Simulation summary

- CsYCdBr₆ (#149): LDA min. optical phonon freq. at Γ (imag. as negative) 20.43 cm^-1
- ordered K₀.₅Rb₀.₅AlSe₂ (#6), cell parameters taken from KRbAl₂S₄: r²SCAN min. optical phonon freq. at Γ (imag. as negative) 36.22 cm^-1, average electronic part of the relative permittivity 3.676, long-wavelength index of refraction (isotropic average) 1.917